{"formula": "2H-WS2", "sg": "P63/mmc", "case": "Mn on W's site", "xc": "HSE06", "remark": "this charge state isn't settled", "shortest Mn–S bond length, q = -2 [Å]": 2.29, "Mn dopant offset from the lattice site at q = -2 [Å]": 0.24}